compound  symmetry  case  functional  remark  result
amorphous InGaZnO$_{4}$ with 6.9 OH/nm²  -  band of the O-H stretch of weakly hydrogen-bonded OH bonded to Ga and In (one mode per cell) at the reacting site after the step O-H* + O-SiMe2(NMe2)* → (O)2SiMe2* + HNMe2 (earlier: SiMe2(NMe2)2 binds at O-H and loses NMe2 as HNMe2), in-plane cell area of 1.2 nm²  rev-vdW-DF2  such values missed their lab check in r2SCAN+rVV10; one small patch, and a learned potential made the glass; the product may have lower forms  vibrational frequency in the harmonic approximation 3560 cm-1
hydroxylated monoclinic HfO2(001), with 7.6 bridging OH per nm², then modified (OH replaced by Br: 0.9 per nm²)  -  recoil ejection of HfBr from the surface, 17.0 eV kick of the HfBr group as a whole away from the surface along its normal, attached through 6 Hf-O bonds, Hf 2.44 Å below the topmost atom, 1.06 nm² cell at 0 K, one trajectory, fragment = kicked atoms with any co-departing ligands, minus dropped ones  r2SCAN molecular dynamics  may be off, as the trajectory didn't conserve energy well  μ of the departing fragment within its integration spheres at 14.8 fs 0.00 Bohr magnetons; μ of the departing fragment within its integration spheres at 31.3 fs 0.00 Bohr magnetons; μ of the departing fragment within its integration spheres at 47.8 fs 0.00 Bohr magnetons; μ of the departing fragment within its integration spheres at 65.8 fs 0.00 Bohr magnetons; μ of the departing fragment within its integration spheres at 88.3 fs 0.00 Bohr magnetons; μ of the departing fragment within its integration spheres at 115.3 fs 0.00 Bohr magnetons
(101)-oriented alpha-cristobalite SiO$_{2}$ with 4.9 Q3 Si-OH surface sites per nm²  -  band of the Si-O stretch of O bonded to Hf and Si (mixed with the Hf-O stretch of O bonded to Hf and Si; one mode per cell) at the reacting site after the step O-HfCl3* + O → O-HfOCl2* + Cl (earlier: HfCl4 binds at O-H and loses Cl as HCl), in-plane cell area of 1.6 nm²  r2SCAN+rVV10  the product may have lower forms  mean bond length ⟨r⟩ of the stretching bonds 1.622 angstrom; longitudinal interatomic force constant (Cartesian IFC) of the bond 23.9 eV/Å²; fraction of the band's vibrational character from the assigned motion 47 %
the reaction Si3H8* → SiH3SiHSiH3* + H* on Si-terminated NbSi2(10-12) precovered with 7.8 CH3 per nm²  -  1.53 nm² cell  rev-vdW-DF2  this method missed its lab check on clean surfaces' barriers; the barrier may be too high, as the path starts above the reactants' lowest state; the surface itself rearranges; the layer rearranges into a higher form than its reference, and a lower one may exist; may include a further rebuilding of the surface  energy of the activated complex relative to the reactant in the gas phase 1.03 eV
rhombohedral Sb$_{2}$Te$_{3}$  -  Rh incorporated on the Sb sublattice ($\mathrm{Rh_{Sb}}$)  r2SCAN+rVV10 with HSE06 band edges  this method missed its lab check  stable dopant charge state q (the only one) 0.00 e
α-In$_{2}$Se$_{3}$-type monolayer In$_{2}$SSe$_{2}$ (S-In-Se-In-Se, bottom to top)  -  polar initial geometry, 4-coordinated metal lower and 6-coordinated metal upper, then relaxed  r2SCAN+rVV10  another form is lower than the polar one  lattice const. 3.972 angstrom
bare Si$_{0.5}$Ge$_{0.5}$(100) in the p(2×2) buckled-dimer reconstruction  -  Cl atom (bonded to Si of the surface) of reacted BCl3 (split into BCl2 (on Ge) and Cl (on Si)), surface concentration Γ = 0.82 nm⁻²  r2SCAN ΔSCF on r2SCAN+rVV10 geometries  its lab check passed, but had no case like this; one random arrangement of the alloy; other products may be lower  Cl 2p3/2 binding energy (referenced to the vacuum level of the adsorbate-free surface, calibrated to one measured line) 203.89 eV
amorphous Ga2O3  -  O atom (of a hydroxyl; neighbours Ga at 1.88 Å (which has 4 O), Ga at 1.94 Å (5 O); H at 0.976 Å; 0.98 Å from the defect) at interstitial H (charge +1; as a hydroxyl; nearest metals Ga at 2.4 Å, Ga at 2.5 Å, Ga at 3.0 Å, Ga at 3.1 Å and Ga at 3.2 Å)  HSE06 on r2SCAN geometries  such values missed their lab check; a learned potential made the glass  electric quadrupole coupling constant C_Q of the O-17 nucleus 8.08 MHz; asymmetry parameter η of the electric field gradient tensor 0.77
diamond cubic Si  Fd$\bar{3}$m  Ge–Pt defect pair ($\mathrm{Ge_{Si}}$–$\mathrm{Pt_{Si}}$), spin state with total moment 1 μB for defect charge +1 and 0 μB for defect charge 0  DFT-HSE06  the spin is unsure; the pair isn't bound at some charges; such values missed their lab check  0 K emission peak width (FWHM) for capture of a VBM hole by the 0 charge state 0.10 eV
anatase TiO$_{2}$  -  Zn incorporated on the Ti sublattice ($\mathrm{Zn_{Ti}}$), net charge 0 e  DFT-r2SCAN  such values missed their lab check; metastable, as the same atoms form a lower defect  O 1s initial-state CLS (binding-energy scale, perfect-crystal reference) of one atom at a distance of 4.0 Å from the defect centre 1.95 eV
amorphous SiO$_{2}$ with an amorphous Al$_{2}$O$_{3}$ overlayer  -  Si atom (bonded to 1 H at 1.48 Å and 4 O at 1.70 to 1.78 Å; bonded to the added H; 4.1 Å into the amorphous SiO2 from the interface) at interstitial H (charge -1; 4.5 Å into the amorphous SiO2 from the interface) in a stack  PBEsol ΔSCF on HSE06 geometries  atoms' shifts narrowly missed their lab check; one small model of the interface; the frozen core made Si's shifts 12% too large in test molecules  Si 2p CLS vs. the same atom with the defect absent -2.21 eV; Si 2p binding-energy shift excluding final-state screening, vs. the same atom with no defect -1.98 eV; final-state component of the Si 2p CLS vs. the same atom in the defect-free cell -0.23 eV
the gas-phase dissociative ionization e⁻ + AlMe2(NEt2) → AlMe(NEt2)⁺ + CH3 + 2 e⁻  -  -  CCSD(T)//ωB97X-D3(BJ)  not checked against measurements  thermochemical threshold at 0 K 9.36 eV